DFT results

compound & symmetry & theory & opposite-spin valence band edge below the VBM [eV] & energy of the other spin channel's band edge above the conduction band minimum [eV] \\
\hline
Li2Pb2CuB4O10 & C2/c & r2SCAN+U & 0.57 & 0.94 \\
monoclinic RbMoBr$_{3}$Cl$_{3}$ & Cm, #8 & r2SCAN+U+rVV10 & 0.05 & 1.00 \\
triclinic Ca$_{3}$V$_{10}$O$_{25}$ & P1, #1 & r2SCAN+U & 2.21 & 0.37 \\
K3Pb2US6 & C2/m & r2SCAN+rVV10 & 0.09 & 0.32 \\
Rb4Ce3PuSe8 & R-3m & r2SCAN+rVV10 & 0.01 & 0.63 \\
monoclinic NaMnP$_{2}$O$_{7}$ & P2$_{1}$, #4 & r2SCAN+U & 0.79 & 2.18 \\
Al2CrO5 & C2/c & r2SCAN+U & 0.65 & 1.79 \\
orthorhombic iridium tetrafluoride (IrF$_{4}$) & Cmce, #64 & r2SCAN+rVV10 & 0.26 & 0.69 \\
triclinic Sr$_{4}$CuMn$_{2}$O$_{9}$ & P1, #1 & r2SCAN+U & 0.37 & 0.62 \\
orthorhombic Ba$_{3}$PaF$_{10}$ & Cmcm, #63 & r2SCAN & 5.35 & 0.62 \\
NaFe2O3 & P21/m & r2SCAN+U & 0.98 & 1.76 \\
orthorhombic Ba$_{4}$Fe$_{3}$O$_{10}$ & Cmce, #64 & r2SCAN+U & 0.71 & 0.62 \\
tetragonal LiYCoF$_{6}$ & P4$_{2}$nm, #102 & r2SCAN+U & 0.87 & 1.16 \\
NaTlUBr6 & P-31c & r2SCAN+U & 0.37 & 1.01 \\
monoclinic Eu$_{3}$(BO$_{3}$)$_{2}$ & C2/c, #15 & r2SCAN & 4.46 & 0.15 \\
Gd3CuGeS7 & P63 & r2SCAN & 0.04 & 0.01 \\
monoclinic C$_{6}$H$_{9}$GdO$_{9}$ & P2$_{1}$, #4 & r2SCAN+rVV10 & 0.03 & 0.51 \\
tetragonal CuMg$_{30}$MnO$_{32}$ & P4/mmm, #123 & r2SCAN+U & 0.48 & 3.05 \\
monoclinic BiZnCrO$_{5}$ & P2$_{1}$/c, #14 & r2SCAN+U & 1.52 & 0.88 \\
monoclinic EuB$_{2}$S$_{4}$ & P2$_{1}$/c, #14 & r2SCAN & 1.98 & 0.14 \\
C14H8N6Ni2 & C2/c & r2SCAN+rVV10 & 0.08 & 0.04 \\
rhombohedral Ba$_{2}$EuV$_{2}$O$_{8}$ & R-3m, #166 & r2SCAN & 3.90 & 0.12 \\
orthorhombic Sc$_{3}$MoO$_{7}$ & C222$_{1}$, #20 & r2SCAN+U & 1.06 & 0.50 \\
orthorhombic EuMgH$_{4}$ & Cmc2$_{1}$, #36 & r2SCAN & 2.38 & 0.34 \\
rhombohedral Mn$_{2}$Ti$_{3}$W(PO$_{4}$)$_{6}$ & R3, #146 & r2SCAN+U & 1.99 & 0.07 \\
InRuI6 & C2 & r2SCAN+rVV10 & 0.22 & 1.16 \\
trigonal NiPtF$_{6}$ & P-31c, #163 & r2SCAN+U & 0.09 & 0.04 \\
trigonal CsInNpBr$_{6}$ & P312, #149 & r2SCAN+U & 0.07 & 0.84 \\
trigonal RbCaUCl$_{6}$ & P-31c, #163 & r2SCAN+U & 3.37 & 0.52 \\
trigonal CsNpSeS & P-3m1, #164 & r2SCAN+rVV10 & 2.07 & 0.44 \\
orthorhombic EuBi$_{2}$S$_{4}$ & Pnma, #62 & r2SCAN & 1.58 & 0.00 \\
monoclinic Ba$_{2}$V$_{5}$O$_{8}$(PO$_{4}$)$_{4}$ & Cm, #8 & r2SCAN+U & 1.68 & 0.07 \\